## the gas-phase reaction WCl4 → WCl3 + Cl
a collision-limit estimate on r2SCAN-D4//PBE0-D3(BJ) with Lindemann falloff results
remark: not checked against measurements
log k upper limit (base 10, k in s⁻¹) at 300 °C and 100 Pa N<sub>2</sub>: -18.6

## gas-phase reaction Ru(dmbd)(CO)3 → Ru(dmbd)(CO)2 + CO, dmbd: 2,3-dimethylbutadiene
a collision-limit estimate on ωB97M-V//PBE0-D3(BJ) with Lindemann falloff results
remark: not checked against measurements
log k upper limit (base 10, k in s⁻¹) at 300 °C and 100 Pa N<sub>2</sub>: 3.8

## gas-phase reaction Al(iPr-amd)Cl2 → Al(CH3)Cl2 + CH3CH(CH3)NC(CH3)NCHCH3, iPr-amd: N,N'-diisopropylacetamidinate
transition-state theory on ωB97M(2)//PBE0-D3(BJ) with Lindemann falloff results
remark: the same calculation in ωB97M-V missed its lab check on main-group rates; the saddle lies below the separated products; a bond opens before this saddle, over an unknown barrier
log k upper limit (base 10, k in s⁻¹) at 300 °C and 100 Pa N<sub>2</sub>: -11.3

## gas-phase reaction SiO → O + Si
a collision-limit estimate on ωB97M-V//PBE0-D3(BJ) with Lindemann falloff results
remark: not checked against measurements
log k upper limit (base 10, k in s⁻¹) at 300 °C and 100 Pa N<sub>2</sub>: -65.5

## gas-phase reaction Al(CH3O)(CH3)2 → Al(CH3O)(CH3) + CH3
a collision-limit estimate on ωB97M(2)//PBE0-D3(BJ) with Lindemann falloff results
remark: not checked against measurements
log k upper limit (base 10, k in s⁻¹) at 300 °C and 100 Pa N<sub>2</sub>: -14.1

## gas-phase reaction AlH2I → AlH2 + I
a collision-limit estimate on ωB97M-V//PBE0-D3(BJ) with Lindemann falloff results
remark: not checked against measurements
log k upper limit (base 10, k in s⁻¹) at 300 °C and 100 Pa N<sub>2</sub>: -19.5

## the gas-phase reaction Al(C2H5)Br2 → AlBr2 + C2H5
a collision-limit estimate on CCSD(T)//PBE0-D3(BJ) with Lindemann falloff results
remark: not checked against measurements
log k upper limit (base 10, k in s⁻¹) at 300 °C and 100 Pa N<sub>2</sub>: -10.0

## gas-phase reaction CH3C(CH3)NC(CH3)O → CH3C(CH3)N + CH3CO
a collision-limit estimate on PBE0-D3(BJ) with Lindemann falloff results
remark: not checked against measurements
log k upper limit (base 10, k in s⁻¹) at 300 °C and 100 Pa N<sub>2</sub>: -9.6

## the gas-phase reaction Al(CH3CH(CH2)CH3)2(Me-amd) → Al(CH3CH(CH2)CH3)(Me-amd)(CH2) + CH3CHCH3, Me-amd: N,N'-dimethylacetamidinate
a collision-limit estimate on r2SCAN-D4//PBE0-D3(BJ) with Lindemann falloff results
remark: not checked against measurements
log k upper limit (base 10, k in s⁻¹) at 300 °C and 100 Pa N<sub>2</sub>: -6.0

## the gas-phase reaction WOF → WF + O
a collision-limit estimate on CCSD(T)//PBE0-D3(BJ) with Lindemann falloff results
remark: not checked against measurements
log k upper limit (base 10, k in s⁻¹) at 300 °C and 100 Pa N<sub>2</sub>: -58.2

## gas-phase reaction cyclo[C(CCH2)CHCHCHCH] → cyclo[C(CCH)CHCHCHCH] + H
a collision-limit estimate on PBE0-D3(BJ) with Lindemann falloff results
remark: not checked against measurements
log k upper limit (base 10, k in s⁻¹) at 300 °C and 100 Pa N<sub>2</sub>: -13.9

## the gas-phase reaction Ir(C2H4)2Cp → Ir(C2H4)Cp + C2H4
a collision-limit estimate on ωB97M-V//PBE0-D3(BJ) with Lindemann falloff results
remark: not checked against measurements
log k upper limit (base 10, k in s⁻¹) at 300 °C and 100 Pa N<sub>2</sub>: 0.3

## gas-phase reaction Ti(N(CH3)2)3Cp → Ti(N(CH3)2)3 + Cp
a collision-limit estimate on CCSD(T)//PBE0-D3(BJ) with Lindemann falloff results
remark: not checked against measurements
log k upper limit (base 10, k in s⁻¹) at 300 °C and 100 Pa N<sub>2</sub>: -12.3

## the gas-phase reaction AlF3 → AlF2 + F
a collision-limit estimate on ωB97M-V//PBE0-D3(BJ) with Lindemann falloff results
remark: not checked against measurements
log k upper limit (base 10, k in s⁻¹) at 300 °C and 100 Pa N<sub>2</sub>: -44.4

## gas-phase reaction CH3C(CH2)NH2 → CH3C(CH2)NH + H
a collision-limit estimate on ωB97M(2)//PBE0-D3(BJ) with Lindemann falloff results
remark: not checked against measurements
log k upper limit (base 10, k in s⁻¹) at 300 °C and 100 Pa N<sub>2</sub>: -17.7

## gas-phase reaction Cu(P(CH3)3)Cp → Cu(P(CH3)3) + Cp
a collision-limit estimate on ωB97M-V//PBE0-D3(BJ) with Lindemann falloff results
remark: not checked against measurements; unsure, as CCSD(T) disagrees
log k upper limit (base 10, k in s⁻¹) at 300 °C and 100 Pa N<sub>2</sub>: -12.3

## gas-phase reaction Si(CH3)3(OCH(CH2N(CH3)2)(CH3)) → Si(CH3)3(OCHCH3) + CH3N(CH2)CH3
a collision-limit estimate on ωB97M(2)//PBE0-D3(BJ) with Lindemann falloff results
remark: not checked against measurements
log k upper limit (base 10, k in s⁻¹) at 300 °C and 100 Pa N<sub>2</sub>: -8.1

## gas-phase reaction Co(iPr-amd)2 → Co(iPr-amd) + iPr-amd, iPr-amd: N,N'-diisopropylacetamidinate
a collision-limit estimate on ωB97M(2)//PBE0-D3(BJ) with Lindemann falloff results
remark: not checked against measurements
log k upper limit (base 10, k in s⁻¹) at 300 °C and 100 Pa N<sub>2</sub>: -16.3

## gas-phase reaction Al(MeCp)(CH3)2 → Al(CH3)2 + MeCp
a collision-limit estimate on ωB97M(2)//PBE0-D3(BJ) with Lindemann falloff results
remark: not checked against measurements
log k upper limit (base 10, k in s⁻¹) at 300 °C and 100 Pa N<sub>2</sub>: -10.8

## gas-phase reaction RuO3 → RuO2 + O
a collision-limit estimate on CCSD(T)//PBE0-D3(BJ) with Lindemann falloff results
remark: not checked against measurements; the products need a change of spin
log k upper limit (base 10, k in s⁻¹) at 300 °C and 100 Pa N<sub>2</sub>: -26.6

## gas-phase reaction Al(CH3)2I → Al(CH3)I + CH3
a collision-limit estimate on r2SCAN-D4//PBE0-D3(BJ) with Lindemann falloff results
remark: not checked against measurements
log k upper limit (base 10, k in s⁻¹) at 300 °C and 100 Pa N<sub>2</sub>: -10.4

## gas-phase reaction Al(C2H5)2(EtCp) → Al(C2H5)2 + EtCp
a collision-limit estimate on ωB97M(2)//PBE0-D3(BJ) with Lindemann falloff results
remark: not checked against measurements
log k upper limit (base 10, k in s⁻¹) at 300 °C and 100 Pa N<sub>2</sub>: -10.2

## gas-phase reaction SiCl3OH → SiCl3O + H
a collision-limit estimate on ωB97M(2)//PBE0-D3(BJ) with Lindemann falloff results
remark: not checked against measurements
log k upper limit (base 10, k in s⁻¹) at 300 °C and 100 Pa N<sub>2</sub>: -30.3

## the gas-phase reaction CH3CH(CH3)NCHCHNH → CH3CHCH3 + NHCHCHN
a collision-limit estimate on CCSD(T)//PBE0-D3(BJ) with Lindemann falloff results
remark: not checked against measurements
log k upper limit (base 10, k in s⁻¹) at 300 °C and 100 Pa N<sub>2</sub>: -9.0